| formula | case | theory | remark | result |
|---|---|---|---|---|
| a-Si₃N₄ surface bearing 4.3 NH₂ groups and 4.3 NH groups per nm² | reaction N-H* + HfCp(NMe2)3 → N-Hf(C5H5)(NMe2)2* + HNMe2 (HfCp(NMe2)3 = (cyclopentadienyl)tris(dimethylamido)hafnium) at a full inhibitor layer of 1,2,4-triazole (bound by triazole + NH2* → C2H2N3* + NH3; 3.4 per nm²), 1.16 nm² cell | r2SCAN+rVV10 | an unconfirmed saddle; one patch of a glass that a learned potential made; the slab has a lower form | QTAIM charge of the reacting H atom at the transition state 0.51 e; QTAIM charge of the reacting Hf atom at the transition state 2.35 e |
| amorphous SiO2 with 4.1 OH per nm² | reaction O-H* + HfCp(OMe)3 → O-Hf(C5H5)(OMe)2* + MeOH (HfCp(OMe)3 = (cyclopentadienyl)trimethoxohafnium), 1.45 nm² cell | r2SCAN+rVV10 | one patch of a glass that a learned potential made; the slab has a lower form | QTAIM charge of the reacting H atom at the transition state 0.65 e; QTAIM charge of the reacting Hf atom at the transition state 2.55 e |
| hydroxylated monoclinic HfO2(-111), with 2.3 terminal OH and 2.3 bridging OH per nm² | reaction O-H* + Hf(OMe)4 → O-Hf(OMe)3* + MeOH (first ligand exchange), 1.31 nm² cell | r2SCAN+rVV10 | - | q_B(reacting H, TS) 0.64 e; q_B(reacting Hf, TS) 2.72 e |